Computed values

crystal	system	functional	remark	molecular E_ads, negative for exothermic adsorption [eV]
amorphous Al2O3 with 7.2 OH per nm²	MoO2Cl2 adsorbed on a full inhibitor layer of tris(dimethylamino)(methyl)silane (bound by SiMe(NMe2)3 + H* → SiC5H15N2* + C2H7N; 1.8 per nm²), less one molecule per cell,, 1.11 nm² cell	rev-vdW-DF2//r2SCAN+rVV10	not checked against measurements; one patch of a glass that a learned potential made; the slab has a lower form	-1.23
non-crystalline Si3N4 with 4.3 surface NH2 and 4.3 surface NH per square nanometer	(benzene)(1,3-cyclohexadiene)ruthenium adsorbed on a full inhibitor layer of acetylacetone (enol) (bound by Hacac + NH2* → C5H7O2* + NH3; 3.4 per nm²), less one molecule per cell,, A = 1.16 nm² per cell	HSE06-D3(BJ)//r2SCAN+rVV10	not checked against measurements; one patch of a glass that a learned potential made; the slab has a lower form	-0.64